Simulation summary

formula, space group, theory, result
TaRuRhZn, "F-43m, No. 216", r²SCAN, Ru–Zn nearest-neighbor distance 2.66 angstrom; Ta–Rh nearest-neighbor distance 2.66 angstrom; Ta–Ru nearest-neighbor distance 2.66 angstrom
Rh3AgZn4, "P4/mmm, No. 123", r²SCAN, elastic stiffness constant C11 215 GPa; elastic stiffness constant C12 140 GPa; elastic stiffness constant C13 129 GPa; elastic stiffness constant C33 221 GPa; elastic stiffness constant C44 86.2 GPa; elastic stiffness constant C66 105 GPa
RbK2OBr, "P4/mmm, No. 123", r2SCAN+rVV10, conduction-band effective mass 0.39 mₑ
Ba2BiIr3O12, "C2/m, No. 12", r²SCAN, Bi quadrupolar coupling constant C_Q (absolute value) 304 MHz; highest nuclear quadrupole resonance frequency of bismuth 50.6 MHz